Calculated properties

- m-ZrO2, Ge_Zr–Ge_Zr, minimum-energy configuration at every charge state: DD-r²SCAN (remark: not checked against measurements) (-2/0) level relative to the valence band maximum 4.27 eV, linear pressure coefficient of ε(0/-2) − E_VBM 34 meV/GPa, pressure coefficient of the depth of the (0/-2) charge transition level below the conduction band edge -32 meV/GPa
- BaSnO3 (space group #221), (110) surface plane, Pm-3m perovskite, slab thickness 17.5 Å, stepped cut, 5.84 × 8.27 Å lateral supercell, O lying 2.36 Å under the outermost atom: r²SCAN (remark: may depend on the slab's thickness) net Bader charge -1.35 e, closest O-Sn contact 2.088 Å
- amorphous In-Ga oxide (In:Ga = 1:2), O atom (bonded to 1 In and 2 Ga; 3.17 Å from the defect) at interstitial H (charge -1; as a hydroxyl; nearest metals Ga at 2.5 Å, Ga at 2.6 Å, In at 2.6 Å, Ga at 2.8 Å and In at 2.8 Å): HSE06 on r²SCAN geometries (remark: such values missed their lab check; a learned potential made the glass; metals trap two of the electrons, and in HSE06 such forms are almost never as stable as charge +1; includes a lasting rearrangement of the glass) electric quadrupole coupling constant C_Q of the O-17 nucleus 5.68 MHz
- interstitial-type O defect near the boundary of non-crystalline HfO2 on non-crystalline In2O3, d = 6.8 Å from interface 1 into a-In2O3, first shell: 1 In / 2 O (charge +2), 4 In (charge -2): r²SCAN (remark: one site in one model; one charge is only metastable; the glass itself may hold the carrier; includes a wider rearrangement of the stack; the defect moves or rebonds away from this site; not converged with the cell's size; its depth differs with its charge; the same calculation in HSE06 missed its lab check) ε(0/-1) − E_VBM, a-In2O3 1.85 eV
- InGaZnO4 (space group #10), W_Ga center, Ga and Zn ordered in rows, charge +1, spin 1, about Cs symmetry, nucleus: O with 1 Ga at 1.92 Å, 1 W at 1.93 Å and 1 Zn at 2.04 Å, 1.93 Å from the atom with the most spin, mean of 2 alike: PBEsol on HSE06 geometries a_iso(¹⁷O) -6.53 MHz, anisotropic part b of the ¹⁷O hyperfine interaction (A∥ = a_iso + 2b) -4.14 MHz, e²qQ/h for ¹⁷O 4.58 MHz, net unpaired spin inside the atomic Voronoi polyhedron 0.072 electrons
- β-Ga2O3, Se_O center, 4-fold Ga-coordinated O site, mean distance 2.01 Å, total magnetic moment 0 μB for q = +4 and 1 μB for q = +3, metastable configuration for q = +3: r²SCAN (remark: it has rearranged away from the named sites; one charge is never the lowest (negative U); an unsure charge correction; the host also self-traps holes; such barriers missed their lab check, and real ones can be far lower) classical h⁺ capture barrier (CCD curve crossing, q_initial = +3) 0.05 eV
- amorphous In-Zn oxide (In:Zn = 1:5), O atom (bonded to 1 In and 3 Zn at 1.97 to 2.21 Å), defect-free, quenched sample 4: HSE06 on r²SCAN geometries (remark: such values missed their lab check; a learned potential made the glass) electric quadrupole coupling constant C_Q of the O-17 nucleus -2.42 MHz
- the second intermediate in the aqueous cleavage of the Si-N bond of Si(NHSiH3)2(NH2)-NH2 (a cluster model of silicon nitride) by H3PO4, 3 further explicit waters, etchant at 1 mol/L, associative path; at this point: adduct: B3LYP-D4/C-PCM distance between the central Si and the leaving N 1.986 Å, interatomic distance between Si and O in the new bond 1.670 Å, angle θ between the newly formed bond and the bond to the leaving group (LG) 85 deg
- corundum (Al2O3), Ta_Al center, total magnetic moment 1 μB for q = +1 and 2 μB for q = 0: HISS (remark: such values missed their lab check) structural relaxation energy of the q = +1 state from the atomic positions of the q = 0 state 1.22 eV, Huang–Rhys factor on the q = +1 potential energy surface, starting from the q = 0 structure 15, energy of the effective phonon mode at charge +1, 1D configuration coordinate for the +1/0 transition 72 meV, structural relaxation energy of the q = 0 state from the atomic positions of the q = +1 state 1.23 eV, Huang–Rhys factor on the q = 0 potential energy surface, starting from the q = +1 structure 16, energy of the effective phonon mode at charge 0, 1D configuration coordinate for the +1/0 transition 68 meV
- non-polar orthorhombic (Pbcn) HfO2 with Mg on 3.12% of the cation sites and Ta on 6.25% of the cation sites, stress-free, one quasi-random Hf29Ta2MgO64 cell: r²SCAN+rVV10 Ta effective coordination number 5.7, mean bond length around Ta 1.986 Å, Hf effective coordination number 5.8, mean bond length around Hf 2.078 Å, Mg effective coordination number 5.9, mean bond length around Mg 2.100 Å
- α-cristobalite SiO2(101) slab bearing 4.9 single silanols (≡Si-OH) per square nanometer of surface, band of the O-H stretch of hydrogen-bonded OH bonded to Hf (one mode per cell) at the reacting site after the step O-Hf(C5H5)2Cl* + H2O → O-Hf(C5H5)2(OH)* + HCl (earlier: HfCp2Cl2 binds at O-H and loses Cl as HCl), cell area 1.6 nm²: GGA-PBEsol (remark: another conformer than in r2SCAN+rVV10; the product may have lower forms) mean bond length ⟨r⟩ of the stretching bonds 0.981 Å
- otherwise H-passivated Si(001)-(2×1) surface, band of the twist of BH2 bonded to two Si (one mode per cell) at the reacting site after the step BH3(g) → BH2* + H* (at neighbouring atoms of two dimers in one row (bare Si and bare Si)), cell area 2.4 nm²: GGA-PBEsol (remark: not checked against measurements; the product may have lower forms) IR intensity per cell with the field normal to the surface 0.3 km/mol